Compound	Symmetry	Functional	Remark	Hole effective mass (harmonic mean over directions) [mₑ]
monoclinic CaO$_{2}$ (calcium dioxide)	C2/c	mBJ	doubtful	2.961